Computed values

Q: What does AM05 give for a 2D sheet of TiSTe (biaxial strain ε∥ = +3%) (remark: doubtful)?
A: The work function is 4.79 eV.

Q: What does r2SCAN give for a neutral hafnium vacancy (V_Hf) (site 2 of 2) in ordered Hf0.75Ti0.25C in C2/m (32 atoms/cell)?
A: The density of states within about 0.4 eV of the Fermi level is 0.258 states/eV per atom.

Task: estimate the PBE result for a neutral oxygen vacancy (V_O) (site 5 of 6) in ordered Hf0.25Zr0.75O2 in Pmm2 (24 atoms per supercell, pure elements as reference) (remark: doubtful: it includes the strain energy of another functional's geometry).
Answer: formation energy 5.67 eV

Task: estimate the PBE result for a L10 GaMn(110) slab (d_slab = 9.6 Å).
Answer: magnetic moment 1.41 μB/atom

Q: What does PBEsol give for Cu substituting for Co in RhCo in R-3m (1 in 16)?
A: The substitution energy is 0.10 eV.

Q: What does HSE06@PBE give for an AlBN2(11-20) slab in P3m1 (d_slab = 5.7 Å)?
A: The ionization potential is 5.94 eV.

Task: estimate the PBE result for a neutral O vacancy (next to 2 Ge and 1 Sn) in SnGeO4 in Cmmm (24-atom cell).
Answer: mean outward shift of the defect site's first shell of neighbours -0.169 Å and largest shift of a host atom 0.770 Å

Task: estimate the LDA result for NiPtMn2 in Pmmm (remark: doubtful).
Answer: density of states within about 0.2 eV of the Fermi level 1.335 states/eV per atom, mean Fermi velocity 2.159 10⁵ m/s, shear modulus (Hill average) 157.9 GPa, Young's modulus (Hill average) 400.2 GPa, Poisson's ratio (Hill average) 0.267 and longitudinal speed of sound in a polycrystal 6.126 km/s

Q: What does PBEsol give for a neutral potassium vacancy (V_K) (site 2 of 3) in K6Si2O7 in P21/c (30 atoms/cell)?
A: The net spin moment of the cell is 1 μB and the largest spin moment on one atom is 0.151 μB.

Q: What does SevenNet-0 (machine-learned potential) give for an arsenic substitutional on tellurium (As_Te) (next to 3 Mo) in ordered W0.5Mo0.5Se1.5Te0.5 in P3m1 (1/6 substitution) (remark: doubtful: it includes the strain energy of another functional's geometry)?
A: The substitution energy is 0.16 eV.

Task: estimate the PBEsol result for a (010) surface slab of FeCo (roughly 8 Å in thickness, a {110} face of the cubic parent, outermost iron substituted with ruthenium).
Answer: mean distance to the nearest neighbour 2.400 Å, height between the outermost atoms 6.150 Å and distance from a replaced site to the nearest atom of the rest of the film 2.417 Å

Q: What does MACE-MPA-0+D3(BJ) (machine-learned potential) give for Zn2MgO3 in Imm2?
A: The formation energy is -1.99 eV/atom.

Task: estimate the PBE result for AlSc2N3 in C2/m.
Answer: bulk modulus 210 GPa

Task: estimate the r2SCAN result for the (10-11) surface of CaMg2Sb2 in P-3m1 (17.7 Å film).
Answer: ionization potential 5.16 eV

Q: What does LDA give for GaAl2N2As in I-4m2?
A: The volume is 13.8 Å³/atom.

Q: What does HSE06@PBE give for an ordered Sn0.5Si0.5O2(100) slab in Pmn21 (d_slab = 4.4 Å)?
A: The calculated smallest direct gap is 1.403 eV.

Q: What does PBEsol give for a germanium substitutional on aluminum (Ge_Al) (site 1 of 2) in Al4Li9 in P-1 (1/8 substitution)?
A: The density of states within about 0.4 eV of the Fermi level is 0.243 states/eV per atom.

Q: What does PET-OMat-S (machine-learned potential) give for neutral antisite silicon on the ruthenium sublattice (Si_Ru) in B20 RuSi (Si-rich limit, 32-atom supercell)?
A: The formation energy is 0.39 eV.

Q: What does MACE-MPA-0+D3(BJ) (machine-learned potential) give for a 2D sheet of BiSbSeTe2 in R3m (3L)?
A: The cleavage energy is 0.44 J/m2.

Task: estimate the PBEsol result for the (010) surface of WSiGe in Pmmn (16.0 Å film).
Answer: work function 4.52 eV

Task: estimate the SevenNet-l3i5 (machine-learned potential) result for a neutral native boron interstitial (B_i) in EuB6 in Pm-3m (Eu-rich limit, 28-atom supercell).
Answer: formation energy 3.28 eV

Task: estimate the PBE result for a (110) surface slab of ZnNi (≈8 Å thick, Zn → Hg substitution at the outermost Zn sites).
Answer: work function 4.54 eV

Task: estimate the SevenNet-l3i5 (machine-learned potential) result for Ti substituting for Fe in bcc Fe in Im-3m (1 in 32).
Answer: substitution energy -0.88 eV

Task: estimate the SevenNet-0 (machine-learned potential) result for neutral antisite tin on the magnesium sublattice (Sn_Mg) in L12 SnMg3 (Sn-rich limit, 32-atom supercell).
Answer: formation energy 0.01 eV

Task: estimate the LDA result for ordered Ga0.75Al0.25N in Pm (remark: doubtful: it includes the strain energy of another functional's geometry).
Answer: formation energy -1.19 eV/atom

Q: What does PBEsol give for a Cr2Ti3N5(100) slab in C2/m (d_slab = 8.5 Å)?
A: The mean distance to the nearest neighbour is 1.929 Å, the distance between the film's outermost nuclei is 7.411 Å and the shortest distance between two atoms is 1.767 Å.

Q: What does rSCAN give for a CuPt-ordered Ga0.5Al0.5As(11-20) slab in R3m (d_slab = 10.0 Å)?
A: The electron affinity is 4.42 eV.

Task: estimate the SCAN result for a gallium substitutional on germanium (Ga_Ge) in ordered PdGe0.5Si0.5 in Pmn21 (doped with 25% gallium).
Answer: density of states within about 0.4 eV of the Fermi level 0.267 states/eV per atom

Q: What does SCAN give for a cubic PtK2Br6(111) slab in Fm-3m (d_slab = 5.8 Å)?
A: The electron affinity is 4.64 eV.

Task: estimate the MACE-MPA-0 (machine-learned potential) result for Ni4PtFe5 in P2/m.
Answer: formation energy -0.07 eV/atom

Task: estimate the LDA result for PdAgCo5 in P21/m (remark: doubtful: it includes the strain energy of another functional's geometry).
Answer: formation energy 0.26 eV/atom

Task: estimate the PBE result for the (110) face of chromatite (CrCaO4) (d_slab = 5.2 Å) (remark: doubtful).
Answer: electron affinity 4.88 eV